Simulation summary

1. PdSb<sub>2</sub> in Pnnm: GGA-PBEsol lowest optical phonon at the zone centre (negative if imaginary) 69.38 cm⁻¹
2. VPt in P4/nmm: PET-OMAD-S (machine-learned potential) highest zone-centre vibration of the computed cell 285.7 cm⁻¹
3. ordered K0.25Rb0.75AgSe in I4mm: HSE06 lattice constant a 6.544 Å, lattice constant c 15.80 Å, density 5.120 g/cm³, mean distance to the nearest neighbour 3.017 Å, shortest distance from K to its first shell of neighbours 3.390 Å, longest distance from K to its first shell of neighbours 3.438 Å
4. KCd<sub>2</sub>InSe<sub>4</sub> in I-42m, +3% biaxial strain in the (001) plane, other dimensions held: r²SCAN (remark: without LO-TO splitting) top optical phonon 201 cm-1
5. Ga<sub>2</sub>TeS in P6<sub>3</sub>mc, +2.4% biaxial strain in the (0001) plane: HSE06+D3 strain normal to the (0001) plane -1.074 %
6. Ra<sub>4</sub>Sr<sub>2</sub>Se<sub>3</sub>S<sub>3</sub> in C2: PET-MAD-S 1.6+D3(BJ) (machine-learned potential) bulk modulus 45 GPa
7. Rb2AlH5 in P4/mmm: LDA hole mass (harmonic mean over directions) 0.769 m_e, shear modulus (Hill average) 18.13 GPa, Young's modulus (Hill average) 43.48 GPa, elastic constant C11 48.41 GPa, elastic constant C12 1.26 GPa
8. KTlO in R-3m: LDA energy of formation -1.0 eV/atom